First-principles data

| compound | case | method | remark | result |
|---|---|---|---|---|
| an isolated pair of neutral Zr and Pt atoms | lowest electronic state found, head-on collision, by centre-of-mass energy | scalar-relativistic PBE0 | not checked against measurements | distance of closest approach at 300 eV 0.953 angstrom; distance of closest approach at 1000 eV 0.720 angstrom; distance of closest approach at 3000 eV 0.527 angstrom |
| two-atom system of uncharged H and Pt in free space | head-on approach along the lowest potential curve found, at the stated c.m. energy | scalar-relativistic Hartree-Fock | not checked against measurements; lacks spin-orbit coupling, which matters here | distance of closest approach at 1 eV 1.150 angstrom; distance of closest approach at 3 eV 1.074 angstrom; distance of closest approach at 10 eV 0.928 angstrom; distance of closest approach at 30 eV 0.750 angstrom; distance of closest approach at 100 eV 0.546 angstrom |